Calculated properties

r²SCAN+rVV10 on rescaled PBEsol geometries run on TiN [Fm-3m], step along [011] on the (100) surface, unreconstructed, one layer high, from the vicinal (7 -1 1) surface with terraces 10.4 Å wide, lowest-energy edge termination in PBEsol at midway chemical potentials, whose least coordinated atom is N with 3 neighbours, with 0.5 more N atoms per period than the crystal and its terraces would have (remark: such dipoles came out smaller than the few measured ones) finished: step dipole moment per period (positive if it lowers the work function) = -0.613 D